With PBEsol, we obtain for a neutral native silicon interstitial (Si_{i}) in β-tin Si (32 atoms/cell) a DOS within ~0.4 eV of EF of 0.354 states/eV per atom.

With HSE06, we obtain for YScAl2O6 (space group R32) (remark: doubtful: it includes the strain energy of another functional's geometry) an energy of mixing ΔE_mix (reference states: YAlO3 and ScAlO3, both in space group R-3c) of 13.85 meV per atom.

With PBEsol, we obtain for a (11-20) film of GaAlP2 (about 8 Å thick ({110} on the underlying cubic axes)) a VBM depth below vacuum of 5.58 eV.

Calculations on MnCoPb (space group P63/mmc) with PET-OMat-S (machine-learned potential) yield a ΔHf of 0.37 eV atom⁻¹.